Calculated properties

At the DD-RSH-CAM level, Li substituting for Zn in ZnPtF6 (R-3) (remark: further charges may be stable) shows a (0/−1) acceptor level above the valence band of 2.12 eV and a (0/−1) acceptor level below the conduction band of 5.37 eV. According to r2SCAN meta-GGA, a self-localized hole in Li2O (dilithium oxide) (Pnma) has a trapping energy of 0.61 eV, a level energy relative to the VBM (E − E_VBM) of 1.99 eV and a lattice deformation energy of 1.38 eV. According to r²SCAN+rVV10, a random substitutional alloy of SnSe0.75S0.25 (Pnma) has an E_form of -0.49 eV per atom. According to r²SCAN with HSE06 band edges, Cl substituting for O in Ti3Sn7O20 (Cmmm) (Wyckoff position 8o (0.2, 0, 0.3)) (remark: further charges may be stable) has a PL band width W(300 K) for hole capture by the 0 state of 0.58 eV.